| Formula | System | Theory | Remark | ΔE from the pre-impact slab and free projectile to the relaxed slab and everything that left it, at rest [eV] |
|---|---|---|---|---|
| Cl/Si(100) at a coverage of 10.2 atoms/nm² (starting from the clean p(2×2) buckled-dimer surface) | one impact of a neutral 25 eV Ar atom, incident along the normal, aimed at a point 0.1 Å from the highest Si atom, on a line that passes 1.85 Å from Cl 1.0 Å above the top and 0.10 Å from Si at the top, slab at 0 K | PBEsol on r²SCAN geometries | not checked against measurements; one trajectory, not a mean | 1.53 |
| bare m-HfO₂(-111) surface | one impact of a neutral 25 eV Cl atom, incident along the normal, aimed at a point 0.1 Å from the highest Hf atom, on a line that passes 1.69 Å from O at the top and 0.10 Å from Hf 0.9 Å below the top, slab at 0 K | PBEsol on r²SCAN geometries | not checked against measurements; one trajectory, not a mean; too near zero to tell its sign | 0.11 |